Computed values

a freestanding ZrO$_2$ membrane with (001) faces and 12 cation layers, derived from the polar oIII polymorph (Pca2_1) (polar c axis, 1 O²⁻ moved from the negative face to the positive face per 1×2 surface supercell of 53 Å²) was studied in r2SCAN on r2SCAN+rVV10 geometries (remark: not checked against measurements), where its vacuum level offset ΔE$_{vac}$ (positive polar face minus negative polar face) equals -0.17 eV.
An In atom (bonded to 6 O; to 5 O without the defect; 3.91 Å from the defect) at an O vacancy (charge +2; the missing O was bonded to 1 In and 2 Ga; nearest metals Ga at 1.8 Å, In at 1.9 Å, Ga at 2.9 Å, Ga at 3.2 Å and In at 3.7 Å) in amorphous In-Ga-O with In:Ga = 1:1 was studied in LAK on r2SCAN geometries (remark: such values missed their lab check, which had only other elements; a learned potential made the glass), where its ¹¹⁵In quadrupolar coupling constant C_Q equals -197 MHz.
A surface Hf atom (bonded to 6 O, and to N of the adsorbate; 1.0 Å below the adsorbate-free surface's top heavy atom; one of 2 alike) beside intact adsorbed Hf(NMe2)4 on OH-terminated m-HfO$_2$(001) (7.6 bridging OH nm⁻²) (adsorbate coverage of 0.95 per nm²) was studied in HSE06 ΔSCF on r2SCAN+rVV10 geometries (remark: its lab check passed, but had no case like this; its calibration, in a metal, may not carry over; at best metastable, as a reacted form is lower; less sure for a transition metal in a compound), where its Hf 4f7/2 core-level binding energy (CLBE, from the surface's pre-adsorption vacuum level, aligned to one measured peak) equals 21.26 eV.
SiMe3Cl adsorbed on fluorinated bixbyite Y2O3(111), with 9.3 F per nm² (undissociated, 0.52 molecules/nm²) was studied in RPBE-D3//r2SCAN+rVV10 (remark: not checked against measurements; one of several forms of this termination; at best metastable, as a reacted form is lower in r2SCAN+rVV10), where its adsorption energy E$_{ads}$ (negative = exothermic) equals -0.49 eV.
CH$_3$C(CH$_3$)NH(ads) → CH$_3$C(CH$_3$)N(ads) + H(ads) on Al-terminated Ni$_2$Al$_3$(10$\bar{1}$1) was studied in harmonic transition-state theory on RPBE//rev-vdW-DF2 (remark: the surface itself rearranges), where its log₁₀ of the forward rate constant k$_f$ (s⁻¹) at 200 °C equals -2.0, its log₁₀ of the forward rate constant k$_f$ (s⁻¹) at 300 °C equals 0.8, its log₁₀ of the forward rate constant k$_f$ (s⁻¹) at 400 °C equals 2.7, its base-10 logarithm of the per-site reverse rate constant in s⁻¹ at 300 °C and unit coverages equals -0.8 and its log10 of the reactive sticking probability at 300 °C equals -6.3.
Within ωB97M-V/SMD//B3LYP-D4, the third transition state (TS3) on the pathway in which H$_2$PO$_4$⁻ attacks Si(CH$_3$)$_2$(NH$_2$)-NHSiH$_3$ (a cluster representing SiCN) in water and cleaves its Si–N bond (3 further explicit waters, etchant at 1 mol/L, associative path; at this point: Si-N breaks) is found to have a Wiberg bond index of the Si–N bond to the leaving group of 0.12, a central Si atomic charge (IAO) of 1.64 e and an IAO charge q(N) of the leaving atom of -1.00 e.
The ligand transfer F* + AlCl(CH3)2 → CH3* + AlFCl(CH3), which hands CH3 to a top Al atom (originally bonded to 2 O and 2 F; already with 1 CH3 in place of as many F) on fluorinated alpha-Al$_2$O$_3$(0001), 10.2 F/nm² (periodic surface cell, 1.37 nm² in area) was studied in r2SCAN+rVV10 (remark: this method missed its lab check on barriers; a higher saddle may lie on the way; a lower path may exist; the saddle may be that of another motion; the starting surface has a lower form), where its E$_a$ from the adsorbed state equals 2.09 eV, its E$_{TS}$ relative to the separated reactants equals 0.40 eV and its backward barrier from the adsorbed product state equals 0.85 eV.
A C atom (in C8H24N4Ta; bonded to 3 H and N; one of 8 alike) of the adsorbed product of the step O-H* + Ta(NMe2)5 → O-Ta(NMe2)4* + HNMe2 on hydroxylated anatase TiO$_2$ (001) facet with 4.7 singly coordinated OH groups per nm² (adsorbate coverage of 0.78 per nm²) was studied in PBEsol ΔSCF on r2SCAN+rVV10 geometries (remark: its lab check passed, but had no case like this; the real surface's full reconstruction is left out; the product may have lower forms), where its C 1s core-level binding energy (CLBE, from the surface's pre-adsorption vacuum level, aligned to one measured peak) equals 291.23 eV.